formula  symmetry  system  method  remark  result
the gas-phase dissociative ionization e⁻ + BCl2(PH3) → BCl(PH3) + Cl⁺ + 2 e⁻  -  -  ωB97M-V//ωB97X-D3(BJ)  not checked against measurements; a ground state's spin is unsure; a ligand is only loosely held, with no true bond  thermodynamic threshold energy at 0 K 17.19 eV
gas-phase reaction IrH(PF3)4 → Ir(PF3)4 + H  -  -  a collision-limit estimate on ωB97M(2)//PBE0-D3(BJ) with Lindemann falloff  not checked against measurements  upper-limit log10 k (k in s⁻¹) at 300 °C with 100 Pa of N2 as bath gas -14.4
α-cristobalite SiO2(101) surface with 4.9 single silanols/nm²  -  etch step (*O)2SiF2 + CHF3(g) → (*O)SiF3 + *OCHF2 (CHF3 breaking the Si-O back bond; once the site has reacted with 1 HF), 1.63 nm² surface cell  r²SCAN+rVV10  not checked against measurements  energy change on adsorption of the intact reactant (negative if bound) -0.30 eV; E(product) − E(separated reactants) -0.09 eV; reaction energy from separated reactants to product at the most favorable site found -0.21 eV
Ru  Fm-3m  Re_Ru at the (111) intrinsic stacking fault  r²SCAN (VASP)  -  relaxation volume at a bulk-like site far from the fault plane 1.4 Å3
corundum (Al2O3)  -  arsenic atom occupying an oxygen lattice site, net charge +5, off-centre As in the optimised geometry, akin to an interstitial with an adjacent vacancy  PBEsol  its small supercell probably lowers the symmetry  d(As–O) for the 2 closest O neighboring As or its starting site 1.73 angstrom; d(As–Al) for the 2 closest Al neighboring As or its starting site 2.83 angstrom; interatomic distance from As to its 3rd nearest Al among the neighbours of As and of its original site 2.95 angstrom; 4th shortest As···Al contact distance among Al atoms adjacent to As or to its initial position 2.97 angstrom
sublimation Ga2(mmp)2(Me)4(s) → Ga2(mmp)2(Me)4(g)  -  hypothetical molecular crystal isostructural with its indium counterpart, space group P21/c, 2 formula units per primitive cell  rev-vdW-DF2  this method missed its lab check on differences between like compounds; probably too high, as the crystal has no thermal expansion or disorder  molar entropy of sublimation at T = 298 K and p = 1 bar 244 J/(mol K)
gaseous Co(dmap)3  -  dmap: 1-dimethylamino-2-propoxo  ωB97M-V//PBE0-D3(BJ)  a ground state's spin is unsure  energy of the quintet relative to the triplet 4.3 kJ/mol; energy of the BS singlet above the triplet 26.5 kJ/mol
amorphous In-Ga-Zn-O (In:Ga:Zn = 1:1:4)  -  O atom (bonded to 1 Ga and 3 Zn at 1.87 to 2.01 Å), pristine, quenched model 1  HSE06 on r²SCAN geometries  such values missed their lab check; a learned potential made the glass  ¹⁷O quadrupole coupling constant (C_Q) 2.51 MHz
amorphous In-Ga-Zn-O (In:Ga:Zn = 2:2:1)  -  Ga atom (neighbours O at 1.84, 1.88, 1.93, 2.01 and 2.11 Å; nearest metal Zn at 3.02 Å), pristine, quenched model 5  HSE06 ΔSCF on r²SCAN geometries  not checked against measurements; a learned potential made the glass  Ga 2p chemical shift in binding energy, referenced to the average of all Ga sites in the defect-free film -0.39 eV
the second transition state in the aqueous cleavage of the Si-N bond of Si(NHSiH3)3-NH2 (a cluster model of silicon nitride) by NH2O⁻  -  3 further explicit waters, etchant at 1 mol/L, associative path; at this point: H transfer  B3LYP-D4/C-PCM  -  r(Si–N_leaving) 1.913 angstrom; magnitude of the imaginary frequency ν‡ 1049 cm^-1
wurtzite AlN  P63mc  O on N's site, charge +1, no free-carrier scattering, 1e20 defects/cm³  PBEsol (partly with r²SCAN force constants) + T-matrix and Boltzmann transport  the same calculation in r2SCAN missed its lab check on dopants that give free carriers; the defect's scattering is probably a little low  300 K lattice thermal conductivity k⊥c 280 W m-1 K-1; phonon thermal conductivity parallel to the c-axis at T = 300 K 254 W m-1 K-1
elementary step CH3CH2CH3* + * → CH3CHCH3* + H* on C54-TiSi2(111) with Si termination  -  -  RPBE//rev-vdW-DF2  the reactant is unbound in this method, so this means little  intrinsic activation energy of the surface step, from the adsorbed reactant 1.83 eV
HfO2, tetragonal, S.G. P42/nmc, cation sites 6.25% Al and 6.25% Nb  -  fully relaxed, single Hf28Al2Nb2O64 SQS  HSE06 on r²SCAN+rVV10 geometries  the same calculation in r2SCAN+rVV10 missed its lab check; the tetragonal cell is distorted, and is tetragonal only on average  relative energy with respect to the ferroelectric Pca2_1 phase 15.4 meV per formula unit
a free-standing (111) film of 5 cation layers cut from cubic (Fm-3m) HfO2  -  in-plane lattice relaxed, with areas as cut, bare, held to its symmetry  r²SCAN+rVV10  the same calculation in HSE06 missed its lab check; keeps its phase only while its symmetry is held; the k-mesh can miss a band edge  ionization energy from the bulk VBM averaged over both surfaces 7.27 eV
TiN(100) (clean surface)  -  reaction HfCl4 → HfCl3* + Cl*, 1.16 nm² supercell  RPBE//r²SCAN+rVV10  not checked against measurements  ΔE, separated reactants → adsorbed products -0.09 eV
gaseous GeMe3(OCH2CF3)  -  name: trimethyl(2,2,2-trifluoroethoxy)germane  PBE0-D3(BJ)//ωB97X-D3(BJ)  not checked against measurements; the ion is at best metastable; a dipole-bound anion wouldn't show in this basis  adiabatic electron affinity (AEA) -0.67 eV